Simulation summary

PbSeS (No. 46) by BEEF-vdW (remark: doubtful: the cell and its end members may not have kept one structure) => ΔH_mix relative to PbSe₂ (I4/mcm) and PbS₂ (I4/mcm) 15.47 meV atom⁻¹